First-principles data

Calculations on the surface reaction SiH4(ads) + Cl(ads) → SiH3(ads) + HCl(ads) on Mo(110) bearing 8.9 preadsorbed Cl per nm² (1.12 nm² surface supercell) with optB88-vdW//rev-vdW-DF2 (remark: the same calculation in rev-vdW-DF2 missed its lab check on clean surfaces' barriers; an adsorbed state may be short-lived; it may split as it lands; a lower path, on which other bonds change too, may exist; only an estimate, as no saddle converged) yield an activation energy relative to the separately adsorbed reactants of 2.11 eV.
Calculations on cyclo[CCCH2CH2CCHCH2CH]* + O* → cyclo[CCCH2CH2CCCH2CH]* + OH* on Ru(0001) with optB88-vdW//rev-vdW-DF2 (remark: the same calculation in rev-vdW-DF2 missed its lab check) yield an activation energy relative to the separately adsorbed reactants of 1.40 eV.